DFT results

| crystal | symmetry | case | method | lowest zone-centre optic mode frequency (negative when imaginary) [cm-1] |
|---|---|---|---|---|
| TlPbCl2Br | Pmma | - | DFT (PBEsol) | -39.65 |
| Ga₂AlP₃ | P3m1, No. 156 | lattice parameters set to Ga₂AlAs₃ values | DFT (PBE) | 77.74 |